DFT results

The band of the Ge-H stretch of GeH2 bonded to two Si (4 modes per cell) at the reacting site before the step H* + H* → H2(g) (with one atom from each of two neighbouring top atoms that aren't dimerised (GeH-H and GeH-H); each site atom also has an outer H) on H:Si(001)-2×1 (slab model with a cell area of 2.4 nm²) was studied in GGA-PBEsol, where its mean length of the bonds involved in the stretch equals 1.545 Å. Within rev-vdW-DF2, the band of the Hf-N stretch of NH2 bonded to Hf and N (mixed with the skeletal bend at NH bonded to Hf and N; one mode per cell) at the reacting site after the step O-HfCl3* + N2H4 → O-HfCl2(NHNH2)* + HCl (earlier: HfCl4 binds at O-H and loses Cl as HCl) on SiO₂(101) (α-cristobalite, 4.9 single silanols/nm²) (slab model with a cell area of 1.6 nm²) (remark: the product may have lower forms) is found to have a mean length of the bonds involved in the stretch of 2.289 Å. Within GGA-PBEsol, the band of the symmetric N-H stretch of NH2 bonded to two Hf (4 modes per cell) on aminated monoclinic HfO2(001), with 3.8 bridging NH2 and 3.8 bridging OH per nm² (1.1 nm² cell) is found to have a mean length of the bonds involved in the stretch of 1.024 Å. Within rev-vdW-DF2, the band of the antisymmetric N-H stretch of weakly hydrogen-bonded NH2 bonded to Si (3 modes per cell) at the reacting site before the step N-H* + Si(nPr)Cl3 → N-Si(nPr)Cl2* + HCl on β-Si3N4(0001) with 6.0 NH2 and 6.0 NH per nm² (1.5 nm² cell) is found to have a mean length of the bonds involved in the stretch of 1.021 Å.